Al(CH₃)₃* → Al(CH₃)₂* + CH₃* on Al/Ni-terminated NiAl(110) with 22.4 Ni/nm² preadsorbed, supercell area of 0.94 nm² | optB88-vdW//rev-vdW-DF2 (remark: the same calculation in rev-vdW-DF2 missed its lab check on clean surfaces' barriers; the surface itself rearranges; the program warned about an electronic state; the layer rearranges into a higher form than its reference, and a lower one may exist; an adsorbed state may be short-lived) | activation energy from the adsorbed reactant 0.28 eV
reaction Mo(N(CH3)2)4* → Mo(N(CH3)2)3* + N(CH3)2* on Mo(110) precovered with 1.7 N(CH3)2 per nm², supercell area of 1.75 nm² | r²SCAN+rVV10//rev-vdW-DF2 (remark: the same calculation in rev-vdW-DF2 missed its lab check on clean surfaces' barriers) | activation energy from the adsorbed reactant 0.06 eV | saddle-point energy with respect to the gaseous reactant -3.92 eV | ΔΔE_TS (covered − clean, each vs. gas phase) 0.43 eV
reaction Rh(acac)(cod)* → Rh(CH3C(O)CHC(CH2)O)(cod)* + H* on Rh(111), acac: acetylacetonate, cod: 1,5-cyclooctadiene | optB88-vdW//rev-vdW-DF2 (remark: the same calculation in rev-vdW-DF2 missed its lab check) | activation energy from the adsorbed reactant 0.55 eV | saddle-point energy with respect to the gaseous reactant -2.20 eV
reaction Ru(C2H5)(Cp)* → Ru(C2H5)* + (Cp)* on Ru(0001) | r²SCAN+rVV10//rev-vdW-DF2 (remark: the same calculation in rev-vdW-DF2 missed its lab check) | activation energy from the adsorbed reactant 0.41 eV
CCC* → C2* + C* on Al/Co-terminated CoAl(110) | rev-vdW-DF2 (remark: this method missed its lab check; the program warned about an electronic state) | activation energy from the adsorbed reactant 1.19 eV
the reaction CH2C(CH2)O* → CH2C(CH)O* + H* on Ir(111) | optB88-vdW//rev-vdW-DF2 (remark: the same calculation in rev-vdW-DF2 missed its lab check) | activation energy from the adsorbed reactant 1.13 eV
reaction cyclo[CH2CH2CH2CH2CH2CH2]* → cyclo[CH2CH2CH2CH2CH2CH]* + H* on Si-terminated TiSi(210) (axes b < c < a) | rev-vdW-DF2 (remark: this method missed its lab check) | activation energy from the adsorbed reactant 1.13 eV | saddle-point energy with respect to the gaseous reactant 0.54 eV
TiSi₂(111) surface reaction SiH₂Cl₂* → SiHCl₂* + H* (C54 structure, Si-terminated slab, 8.8 at./nm² of preadsorbed Br), supercell area of 1.36 nm² | r²SCAN+rVV10//rev-vdW-DF2 (remark: the same calculation in rev-vdW-DF2 missed its lab check on clean surfaces' barriers; the surface itself rearranges; the layer rearranges into a lower form than its reference; the layer has a lower arrangement that the search missed; counts from the reactant's rearranged layer; the top may be too high, as its layer is in a higher form than the reactant's; the search may have missed a lower arrangement of the layer; may include a further rebuilding of the surface; the layer is metastable) | activation energy from the adsorbed reactant 2.09 eV
the reaction Al(N(CH3)2)2(Cp)* → Al(N(CH3)2)(Cp)* + N(CH3)2* on Al-terminated Al3Ti(110) | r²SCAN+rVV10//rev-vdW-DF2 (remark: the same calculation in rev-vdW-DF2 missed its lab check) | activation energy from the adsorbed reactant 0.47 eV | saddle-point energy with respect to the gaseous reactant -2.37 eV
dissociation of adsorbed HCHO into adsorbed HCO and adsorbed H on the Ru/Si-terminated (110) surface of CsCl-type RuSi | RPBE//rev-vdW-DF2 | activation energy from the adsorbed reactant 0.78 eV | saddle-point energy with respect to the gaseous reactant 0.43 eV
reaction AlH3(N(CH3)3)* → AlH2(N(CH3)3)* + H* on Al-terminated θ-CuAl2(001) precovered with 21.9 Cu per nm², supercell area of 1.46 nm² | RPBE//rev-vdW-DF2 (remark: the surface itself rearranges; the layer rearranges into a lower form than its reference; an adsorbed state may be short-lived; it may split as it lands; the layer has a lower arrangement that the search missed; the barrier may be far too high, as the path may not begin at the reactant's lowest pose; counts from the reactant's rearranged layer; the top may be too high, as its layer is in a higher form than the reactant's; the layer is metastable) | activation energy from the adsorbed reactant 1.09 eV
Ta(NH₃)F* → Ta(NH₂)F* + H* on the N-terminated ε-TaN(101̄1) surface | r²SCAN+rVV10//rev-vdW-DF2 (remark: the same calculation in rev-vdW-DF2 missed its lab check) | activation energy from the adsorbed reactant 0.59 eV
surface step Al(Me-amd)(C₂H₅)* → Al(C₂H₅)* + Me-amd* on the Al/Sc-terminated Al₃Sc(111) surface, Me-amd: N,N'-dimethylacetamidinate | optB88-vdW//rev-vdW-DF2 (remark: the same calculation in rev-vdW-DF2 missed its lab check; DFT didn't follow the whole path) | activation energy from the adsorbed reactant 0.35 eV
surface reaction CHCCHO_ads → CHCCO_ads + H_ads on single-crystal Cu(111) | rev-vdW-DF2 (remark: this method missed its lab check) | activation energy from the adsorbed reactant 1.17 eV | saddle-point energy with respect to the gaseous reactant -0.60 eV
the reaction TiH(NH)* → TiH* + NH* on N/Ti-terminated TiN(100) | rev-vdW-DF2 (remark: this method missed its lab check) | activation energy from the adsorbed reactant 2.52 eV
W(CO)* → W* + CO* on Si-terminated WSi₂(112) in its tetragonal structure | r²SCAN+rVV10//rev-vdW-DF2 (remark: the same calculation in rev-vdW-DF2 missed its lab check; the top lies below the separated reactants or products) | activation energy from the adsorbed reactant 1.37 eV